Task: estimate the rev-vdW-DF2 result for Sc2PdPtZn (Cm) (remark: doubtful: it includes the strain energy of another functional's geometry).
Answer: ΔE_mix vs. Immm Sc2Pd2Zn and Immm Sc2Pt2Zn -6.13 meV atom⁻¹